Computed values

We ran LDA on CdMg3TeSSe2 (space group Amm2) (remark: doubtful: it includes the strain energy of another functional's geometry) and found that its heat of formation is -1.02 eV/atom. We ran rVV10 on Ca3GeO5 (space group P-43m) and found that its heat of formation is -2.74 eV/atom. We ran optB88-vdW on BaSrBiTaO6 (space group R3) and found that its ΔE_mix vs. R-3 Ba2BiTaO6 and R-3 Sr2BiTaO6 is 5.958 meV per atom. When ordered Si0.25Ge0.75 (space group R3m) is calculated with PET-MAD-S 1.6 (machine-learned potential), the lowest zone-centre optic mode frequency (negative when imaginary) is 53.55 cm^-1. We ran HSE06 on ZnPbSn2P3Sb (space group P1) ((100) in-plane biaxial strain of +1%) and found that its calculated electronic band gap is 0.43 eV. We ran LDA on PbNbO3 (space group Pm-3m) and found that its heat of formation is -2.43 eV/atom. When CoAu2CuSn2 (space group Immm) (+0.75% uniaxial strain along [100]) is calculated with HSE06 (remark: not the ground state; doubtful), the average volume per atom is 18.4 Å³ per atom. We ran HSE06 on Ba5SrTe2Se4 (space group C2/m) (remark: without LO-TO splitting) and found that its ω_max(Γ) is 151 cm^-1. We ran PET-OMat-S (machine-learned potential) on K3MgZnBiO6 (space group C2) (remark: without LO-TO splitting) and found that its ω_max(Γ) is 518 cm^-1. When SnCdSeTe (space group P63mc) is calculated with MS1 (remark: doubtful: it includes the strain energy of another functional's geometry), the heat of formation is -0.28 eV/atom. We ran AM05 on Hg3Zn2Te5 (space group Imm2) (remark: doubtful: it includes the strain energy of another functional's geometry) and found that its heat of formation is -0.27 eV/atom. When TiPt2Se4Te2 (space group P-3m1) (+2% uniaxial strain along [11-20]) is calculated with rVV10, the lowest zone-centre optic mode frequency (negative when imaginary) is 25.02 cm^-1. When Mo3SnS7Te (space group P3m1) is calculated with HISS, the calculated electronic band gap is 0.00 eV. We ran MEAM (force field) on MnFe2Ni (space group I4/mmm) (+1% biaxial strain in the (001) plane) (remark: without LO-TO splitting) and found that its ω_max(Γ) is 241 cm^-1. We ran rVV10 on TlHBr2 (space group I4/mcm) and found that its average volume per atom is 27.8 Å³ per atom. When CdBe7S5Se3 (space group P3m1) (+1.5% biaxial strain in the (0001) plane, other dimensions held) is calculated with DD-r²SCANH, the calculated smallest direct gap is 3.682 eV. When BaSr2NiO4 (space group C2/c) (at a pressure of 7.5 GPa) is calculated with SOGGA11, the largest local spin magnetic moment μ_spin is 1.270 μ_B. When Ir3PtRh4 (space group R-3m) is calculated with MACE-MPA-0 (machine-learned potential), the bulk modulus B_0 is 337 GPa. We ran r²SCAN+rVV10 on MoRu2Ni (space group P-6m2) and found that its DOS near E_F (about ±0.2 eV) is 1.252 states/eV per atom and its average electron speed at the Fermi level is 3.235 10⁵ m/s. We ran GGA-PBEsol on ordered Si0.5Ge0.5 (space group P21) (-3% [100] uniaxial strain) and found that its lowest zone-centre optic mode frequency (negative when imaginary) is 61.00 cm^-1, its mean clamped-ion dielectric constant is 28.93 and its directionally averaged long-wavelength refractive index is 5.379. When BeCdSn2P4 (space group I-4) is calculated with TASK, the electron effective mass is 0.27 m_e. When Sn3STe5 (space group R3) is calculated with rVV10, the heat of formation is -0.16 eV/atom. We ran HSE06 on Na2HgBi (space group Cmcm) (remark: doubtful) and found that its DOS near E_F (about ±0.2 eV) is 0.258 states/eV per atom. We ran MACE-MPA-0 (machine-learned potential) on K2CdZrO4 (space group I-4) (remark: doubtful: it relaxed to a cell whose proportions differ from the given one's by over 8%) and found that its heat of formation is -2.18 eV/atom.